According to r2SCAN+rVV10, Rb5Te3 (space group I4/m) has a formation energy per atom of -1.18 eV atom⁻¹.

According to r2SCAN meta-GGA, Hf2GeO6 (space group P2/c) has a mean atomic volume of 10.6 Å3/atom.

When Y2O3 (Ia-3) is measured, the cohesive energy is 7.257 eV per atom (heats of formation). When Y2O3 (cubic, Ia-3) is measured, the density is 5 g/cm³ (theoretical density, X-ray and pycnometer). At the DFT (PBE) level, Y2O3 (space group R-3c) shows a D_calc of 5.07 g/cm^3 and a crystal binding energy relative to isolated atoms of 7.07 eV atom⁻¹.

According to r2SCAN+rVV10, elpasolite Cs2LiLaCl6 (space group Fm-3m) has a formation energy per atom of -2.53 eV atom⁻¹.